[rev-vdW-DF2] reaction Cu(P(CH3)3)(Cp)* → Cu(Cp)* + P(CH3)3* on Cu(111) (remark: this method missed its lab check): E_TS − E_IS, with the adsorbed reactant as initial state = 0.41 eV, E_TS relative to the gas-phase reactant = -1.31 eV
[HISS] C-type Y₂O₃, Y-site Sn (SnY), on Y bonded to 6 O at 2.28 Å on average, magnetization 0 μB per cell at charge -1 and 1 μB per cell at charge -2 (remark: one charge is never the lowest (negative U); from an extrapolated curve; such barriers missed their lab check, and real ones can be far lower): E_b (Marcus), electron capture, q = -1 = 0.21 eV